Formula & Space group & Method & Result \\
\hline
Al2Ga3In3Sb8 & R3m & hybrid DFT (HSE06) & computed lowest direct band-gap energy E_dir 0.421 eV \\
In2Mg2Br5Cl & I4/mmm & DFT (PBEsol) & average volume per atom 27.7 Å³ per atom \\